Simulation summary

gas-phase ion-pair formation e⁻ + RhCp(CO)(NCMe) → RhCp(CO)⁻ + MeCN⁺ + e⁻, NCMe: acetonitrile
functional: r2SCAN-D4//ωB97X-D3(BJ)
remark: not checked against measurements
E_th (thermochemical, 0 K): 11.54 eV

gas-phase dissociative ionization e⁻ + Mo(Me-amd) → Mo⁺ + Me-amd + 2 e⁻, Me-amd: N,N'-dimethylacetamidinato
functional: r2SCAN-D4//ωB97X-D3(BJ)
remark: not checked against measurements
E_th (thermochemical, 0 K): 9.96 eV

Si(111) surface with each topmost Si atom bonded to one H atom, etch step (*Si)3SiBr + Br2(g) → (*Si)2SiBr2 + *SiBr (Br2 breaking the Si-Si back bond), 1.15 nm² surface cell
functional: r2SCAN+rVV10
remark: not checked against measurements; a ligand bridges two atoms, which the equation doesn't show; other bonds change too
ΔE (separated reactants → product): 1.00 eV

splitting of CHCHCCHCH* into co-products CHCHCCH* and CH* on the (110) face of molybdenum
functional: RPBE//rev-vdW-DF2
intrinsic activation energy of the surface step, from the adsorbed reactant: 0.61 eV

a-InGaZnO4 (cooling rate 270 K/ps), Zn atom (neighbours O at 1.92, 1.97, 1.99 and 2.03 Å; nearest metal Zn at 2.96 Å), quenched structure 3, no defects
functional: HSE06 ΔSCF on r2SCAN geometries
remark: not checked against measurements; a learned potential made the glass
Zn 2p BE shift vs. mean Zn BE of the defect-free film: -0.02 eV

non-crystalline Si3N4 with 4.3 surface NH2 and 4.3 surface NH per square nanometer, reaction NH2* + imidazole → N2C3H3* + NH3, 10 Pa gas pressure, 1.16 nm² cell
functional: transition-state theory on rev-vdW-DF2//r2SCAN+rVV10
remark: this method missed its lab check on sticking probabilities; its edge-sharing tetrahedra may be unusually reactive; one patch of a glass that a learned potential made; other bonds change too; the slab has a lower form; with estimated vibrations
Arrhenius activation energy at 250 °C, relative to the adsorbed state: 1.65 eV
log10(k/s⁻¹) from the adsorbed state at 250 °C: -3.5
decadic logarithm of the reverse reaction rate constant, k in s⁻¹, at 250 °C: 0.6
log10 of the reaction probability per surface collision at 250 °C: -13.1

the gas-phase reaction CH3NCNCH3 → CH3NC + CH3N
functional: ωB97M-V//PBE0-D3(BJ)
remark: not checked against measurements
enthalpy of reaction at 298 K: 318.8 kJ/mol

MoCl5···SiH3N(CH3)2 reactant complex on the gas-phase ligand-exchange pathway to Mo(N(CH3)2)Cl4 + SiH3Cl, multiplicity = 2
functional: r2SCAN-D4//ωB97X-D3(BJ)
remark: not checked against measurements
ΔH(298 K) relative to separated reactants: -63.8 kJ/mol

Ru(0001)-p(2×2)-O (θ = 1/4, hcp sites), surface Ru atom (bonded to O and 9 Ru, and to 2 C of the adsorbate; 0.9 Å below the adsorbate-free surface's top heavy atom) beside the adsorbed product of the step Ru(dmbd)(CO)3 → Ru(dmbd)(CO)2* + CO* (dmbd = 2,3-dimethylbutadiene), θ = 0.99 nm⁻²
functional: PBEsol ΔSCF on r2SCAN+rVV10 geometries
remark: its lab check passed, but had no case like this; the product may have lower forms
binding energy E_b of the ruthenium 3d5/2 level with respect to the Fermi energy after calibration to one experimental line: 280.25 eV
Ru 3d5/2 binding energy shift relative to the substrate peak: 0.26 eV

aqueous oxidation of the Si-P bond of SiH2(OH)-PH2 (a cluster model of phosphorus-doped silicon) by peracetic acid, 3 extra explicit H2O, [etchant] = 1 M, multistep oxidation pathway
functional: r2SCAN-D4/SMD//B3LYP-D4
remark: this method missed its lab check; no saddle was found, so a constrained structure stands in for it
relative Gibbs energy of TS3 (Si-O scission and H transfer, 25 °C, separated reactants = 0): -277.6 kJ/mol

NiCp2 adsorbed on hydroxylated anatase TiO2(001), with 4.7 terminal OH per nm², coverage 0.78 per nm², intact
functional: r2SCAN+rVV10
remark: the gap nearly closes, so it's sensitive to the cell and method; the real surface's reconstruction is left out
total Bader charge summed over the adsorbate atoms, net of nuclear charge: 0.22 e
E_vac(after adsorption) − E_vac(before adsorption): -0.90 eV
absolute value of the Hirshfeld magnetic moment on the adsorbate: 1.75 Bohr magnetons

pristine W(110), surface W atom (bonded to 10 W, and to C and Co of the adsorbate; level with the adsorbate-free surface's top heavy atom) beside the adsorbed product of the step CoCp(CO)2 → Co(C5H5)(CO)* + CO*, θ = 0.88 nm⁻²
functional: RPBE ΔSCF on r2SCAN+rVV10 geometries
remark: its lab check passed, but had no case like this; the product may have lower forms
binding energy E_b of the tungsten 4f7/2 level with respect to the Fermi energy after calibration to one experimental line: 31.12 eV
W 4f7/2 binding energy shift relative to the substrate peak: -0.27 eV

amorphous oxide with a metal composition of In:Ga:Zn = 1:1:2, Zn atom (bonded to 4 O; 3.21 Å from the defect) at an O vacancy holding two H (charge +2; as one H on metal and a hydroxyl; the missing O was bonded to 3 In and 1 Zn; nearest metals Zn at 1.9 Å, In at 2.0 Å, In at 2.3 Å, In at 2.9 Å and Zn at 3.7 Å)
functional: LAK on r2SCAN geometries
remark: such values missed their lab check; a learned potential made the glass; the sign means little, as η is near 1
electric quadrupole interaction constant C_Q(⁶⁷Zn): 11.4 MHz

amorphous SiO2 with 4.1×10¹⁴ OH/cm², bis(2,4-dimethylpentadienyl)ruthenium adsorbed on a full inhibitor layer of acetic acid (bound by AcOH + OH* → C2H3O2* + H2O; 3.4 per nm²), less one molecule per cell,, 10 Pa gas pressure, 1.45 nm² cell
functional: transition-state theory on HSE06-D3(BJ)//r2SCAN+rVV10
remark: not checked against measurements; one patch of a glass that a learned potential made; the slab has a lower form; with estimated vibrations
log10 θ_mol,eq (fractional, non-reactive) at 250 °C: -7.6

SiFI3 surface species on an MoSi2(112) slab (tetragonal, Si-terminated)
functional: rev-vdW-DF2
remark: an adsorbate has partly split
minimum adsorbate–surface I–Si distance: 2.59 Å
internal F-Si bond length of the adsorbate: 1.63 Å
r_max(Si–I), adsorbate-internal bonds: 3.09 Å

hydroxylated monoclinic HfO2(-111), with 2.3 terminal OH and 2.3 bridging OH per nm², then modified (OH replaced by Cl: 3.1 per nm²), recoil ejection of Cl from the surface, T = 0 K, cell area A = 1.31 nm², E_recoil = 6.889 eV, outward and ⊥ surface, Cl bound to 2 substrate Hf atoms, height −0.28 Å relative to the topmost atom, single trajectory
functional: r2SCAN molecular dynamics
remark: the fragment may still share charge with the slab where its flight was stopped
increase in potential energy at t = 80.75 fs: 4.73 eV

amorphous Al2O3 with 7.2×10¹⁴ OH/cm², reaction O-H* + Mo(NtBu)2(NMe2)2 → O-Mo(NtBu)2(NMe2)* + HNMe2 (Mo(NtBu)2(NMe2)2 = bis(tert-butylimido)bis(dimethylamido)molybdenum) at a full inhibitor layer of (dimethylamino)trimethylsilane (bound by SiMe3(NMe2) + H* → SiC3H9* + C2H7N; 2.7 per nm²), less one molecule per cell,, 1.11 nm² supercell
functional: ωB97M-V//r2SCAN+rVV10
remark: not checked against measurements; a surface atom is drawn up, over an unknown barrier; one patch of a glass that a learned potential made; the slab has a lower form
ΔE_r for forming the adsorbed products from the non-interacting reactants: -1.39 eV
reaction energy between isolated reactants and isolated products: -0.99 eV

ZrC (Fm-3m), Cu migration by the vacancy mechanism, on C's site, paired with a vacancy of C
functional: optB86b-vdW on r2SCAN geometries
remark: not checked against measurements; activation energies built on it missed their lab check
migration barrier in all three dimensions: 3.05 eV
energy of the highest solute–vacancy exchange transition state above the lowest-energy solute–vacancy pair: 1.63 eV

amorphous Ga2O3, O vacancy (charge +1; the missing O was bonded to 3 Ga; nearest metals Ga at 1.7 Å, Ga at 2.0 Å, Ga at 2.8 Å, Ga at 3.1 Å and Ga at 3.4 Å)
functional: LAK on r2SCAN geometries
remark: not checked against measurements; a learned potential made the glass; it may ionize in a larger cell; this form is never the stable one in HSE06
overall ESR hyperfine broadening from In, Ga and H nuclei (standard deviation σ): 82.8 mT
standard deviation of the full EPR spectrum due to In, Ga and H hyperfine splittings excluding the largest-contributing nucleus: 48.9 mT
spin PR (fraction of the ~180-atom supercell): 0.052

bare Si0.5Ge0.5(100), with buckled dimers (p(2×2)), etch step (*Ge)2(*SiBr)GeBr → (*Ge)2GeBr2 + *Si (Br moving from its neighbour; once the site has reacted with 1 Br2), 1.22 nm² cell
functional: HSE06-D3(BJ)//r2SCAN+rVV10
remark: not checked against measurements; one random arrangement of the alloy; other bonds change too
reaction energy (to the product, at the best site found): 2.51 eV

elementary step CH3C(O)O* + * → CH2C(O)O* + H* on Ir(211)
functional: harmonic transition-state theory on r2SCAN+rVV10//rev-vdW-DF2
remark: the same calculation in rev-vdW-DF2 missed its lab check on barriers
log10(k_f/s⁻¹) at 200 °C: -0.8
log10(k_f/s⁻¹) at 300 °C: 1.4
log10(k_f/s⁻¹) at 400 °C: 3.0
log10 of the backward rate constant in site⁻¹ s⁻¹ at 300 °C and unit coverages: 3.2

4H-SiC (P63mc), Cu on Si's site, on the hexagonal site of Si, net spin 1 μB at charge -2 and 0 μB at charge -3
functional: DFT (r2SCAN)
remark: such barriers missed their lab check, and real ones can be far lower
classical activation energy for electron capture at charge -2, from the CC diagram: 0.00 eV
Marcus barrier for electron capture in charge state -2: 0.00 eV

reaction Ti(N(CH3)2)2Cl* + AlH(CH3)2Cl* → TiH(N(CH3)2)2Cl* + Al(CH3)2Cl* on Al-terminated γ-TiAl(110)
functional: optB88-vdW//rev-vdW-DF2
remark: the same calculation in rev-vdW-DF2 missed its lab check; a bond is so stretched that an adsorbate may be little more than its pieces; the barrier may be far too high, as the path may not begin at the reactant's lowest pose
barrier height from the separately adsorbed reactants: 0.70 eV

diffusion of the Sc vacancy along the coincidence interface of Al3Sc(111) with two sheets of graphene, matched at 3:16 surface cells, rotated by 30°, graphene strained by 1.8% and 1.8%
functional: RPBE+D4
remark: the same calculation in r2SCAN missed its lab check; an idealized interface
segregation energy referenced to the identical defect in bulk Al3Sc (negative values favor segregation): 0.00 eV